r2SCAN meta-GGA gives La8RuAu5 (I-4) an average net Bader charge per La atom of 1.30 e, an average net Bader charge per Ru atom of -1.92 e and an average net Bader charge per Au atom of -1.69 e.
r2SCAN meta-GGA predicts that tetragonal LaCmO2Cl2 (P4mm, #99) has an average net Bader charge per La atom of 2.13 e, a mean net Bader charge per curium atom of 2.10 e, an average net Bader charge per O atom of -1.33 e and an average net Bader charge per Cl atom of -0.78 e.
r2SCAN meta-GGA gives trigonal Zr-Nb-V compound ZrNb3V8 (P3m1, #156) an average net Bader charge per Zr atom of 1.13 e, an average net Bader charge per Nb atom of 0.30 e and an average net Bader charge per V atom of -0.25 e.
r2SCAN meta-GGA gives MgIn4SnS8 (R3m) an average net Bader charge per Mg atom of 1.68 e, an average net Bader charge per In atom of 1.43 e, an average net Bader charge per Sn atom of 1.16 e and an average net Bader charge per S atom of -1.07 e.
r2SCAN meta-GGA gives cubic Cu2MgO4 (copper magnesium oxide) (Fd-3m, #227) an average net Bader charge per Cu atom of 1.46 e, an average net Bader charge per Mg atom of 1.75 e and an average net Bader charge per O atom of -1.17 e.
r2SCAN meta-GGA predicts that tetragonal Hf-Ta-Ru compound HfTa2Ru3 (P4/mmm, #123) has an average net Bader charge per Hf atom of 1.55 e, an average net Bader charge per Ta atom of 1.20 e and an average net Bader charge per Ru atom of -1.32 e.
r2SCAN meta-GGA predicts that tetragonal Mg-Rh-Pt compound Mg4Rh3Pt (I4/mmm, #139) has an average net Bader charge per Mg atom of 1.60 e, an average net Bader charge per Rh atom of -1.49 e and an average net Bader charge per Pt atom of -1.90 e.
r2SCAN meta-GGA gives SrZn2Ga2 (I4/mmm) an average net Bader charge per Sr atom of 1.36 e, an average net Bader charge per Zn atom of -0.15 e and an average net Bader charge per Ga atom of -0.53 e.
r2SCAN meta-GGA predicts that V6GaAl2 (P-1) has an average net Bader charge per V atom of 0.21 e, an average net Bader charge per Ga atom of -0.94 e and an average net Bader charge per Al atom of -0.15 e.
r2SCAN meta-GGA gives Bi4MnS7 (C2/m) an average net Bader charge per Bi atom of 1.37 e, an average net Bader charge per Mn atom of 1.29 e and an average net Bader charge per S atom of -0.97 e.
r2SCAN+rVV10 gives monoclinic HgGe2Br4 (Cm, #8) an average net Bader charge per Hg atom of 0.12 e, an average net Bader charge per Ge atom of 0.91 e and an average net Bader charge per Br atom of -0.49 e.
r2SCAN+rVV10 predicts that TlRe3Se4Cl2 (P-1) has an average net Bader charge per Tl atom of 0.73 e, an average net Bader charge per Re atom of 0.80 e, an average net Bader charge per Se atom of -0.48 e and an average net Bader charge per Cl atom of -0.61 e.
r2SCAN meta-GGA predicts that tetragonal Ru-Pd-In compound RuPdIn2 (P4/mmm, #123) has an average net Bader charge per Ru atom of -0.64 e, an average net Bader charge per Pd atom of -0.59 e and an average net Bader charge per In atom of 0.61 e.
r2SCAN meta-GGA gives orthorhombic La-Y-Rh-Cu compound LaYRhCu (Amm2, #38) an average net Bader charge per La atom of 1.24 e, an average net Bader charge per Y atom of 1.57 e, an average net Bader charge per Rh atom of -1.65 e and an average net Bader charge per Cu atom of -1.16 e.
r2SCAN meta-GGA gives monoclinic V-Ru-Pt compound V2RuPt2 (C2/m, #12) an average net Bader charge per V atom of 1.20 e, an average net Bader charge per Ru atom of -0.34 e and an average net Bader charge per Pt atom of -1.03 e.
r2SCAN meta-GGA gives monoclinic HfTa3N6 (hafnium tantalum nitride) (P2_1/m, #11) an average net Bader charge per Hf atom of 2.34 e, an average net Bader charge per Ta atom of 2.57 e and an average net Bader charge per N atom of -1.68 e.